{"formula": "first transition state in the aqueous cleavage of the Si-H bond of Si(OH)2F-H by HF", "case": "3 further explicit waters, etchant at 1 mol/L, associative path; at this point: Si-F forms and 2 H transfers", "xc": "ωB97M-V/SMD//B3LYP-D4", "Si-H Wiberg bond order (bond to the leaving group)": 0.83, "intrinsic atomic orbital charge on the central Si [e]": 1.74, "intrinsic atomic orbital charge on the leaving H [e]": -0.23, "Si-F Wiberg bond order (forming bond)": 0.17}
{"formula": "the first transition state in the aqueous cleavage of the Si-H bond of Si(OSiH3)3-H (a cluster model of silicon's native oxide) by two HF", "case": "3 further explicit waters, etchant at 1 mol/L, its parts already together, associative path; at this point: Si-F forms and 2 H transfers", "xc": "ωB97M-V/SMD//B3LYP-D4", "Si-H Wiberg bond order (bond to the leaving group)": 0.84, "intrinsic atomic orbital charge on the central Si [e]": 1.64, "intrinsic atomic orbital charge on the leaving H [e]": -0.21, "Si-F Wiberg bond order (forming bond)": 0.22}
{"formula": "fourth transition state in the aqueous cleavage of the Si-H bond of Si(SiH3)(NH2)(OH)-H (a cluster model of silicon with nitrogen) by F⁻", "case": "3 further explicit waters, etchant at 1 mol/L, associative path; at this point: Si-H breaks", "xc": "ωB97M-V/SMD//B3LYP-D4", "Si-H Wiberg bond order (bond to the leaving group)": 0.20, "intrinsic atomic orbital charge on the central Si [e]": 1.47, "intrinsic atomic orbital charge on the leaving H [e]": -0.44}
{"formula": "second transition state in the aqueous cleavage of the Si-H bond of Si-H at a corner of a ten-atom cage cut from silicon and capped with H, as on a (111) face (a cluster model of silicon) by water", "case": "3 further explicit waters, in pure water, associative path; at this point: Si-H breaks and 2 H transfers", "xc": "ωB97M-V/SMD//B3LYP-D4", "Si-H Wiberg bond order (bond to the leaving group)": 0.42, "intrinsic atomic orbital charge on the central Si [e]": 0.52, "intrinsic atomic orbital charge on the leaving H [e]": -0.30}
{"formula": "second intermediate in the aqueous cleavage of the Si-H bond of SiH2F-H by water", "case": "3 further explicit waters, in pure water, associative path; at this point: adduct", "xc": "ωB97M-V/SMD//B3LYP-D4", "Si-H Wiberg bond order (bond to the leaving group)": 0.89, "intrinsic atomic orbital charge on the central Si [e]": 1.07, "intrinsic atomic orbital charge on the leaving H [e]": -0.23, "Si-O Wiberg bond order (new bond)": 0.46}